- distorted cubic TaN(100) without adsorbates, C atom (bonded to 3 F and C) of intact adsorbed CF3COOH, θ = 0.65 nm⁻²: r2SCAN+rVV10 (remark: the thin slab distorts; the surface is metastable, as it has a lower form) d_min(C–F) 1.34 Å, maximum C–F bond length 1.35 Å, C–C bond length 1.52 Å, height z (z = 0 at the top heavy atom of the adsorbate-free surface) 2.7 Å